Computed values

* Ni3Au3Sn2 in Amm2: PW91 density of states within about 0.2 eV of the Fermi level 0.601 states/eV per atom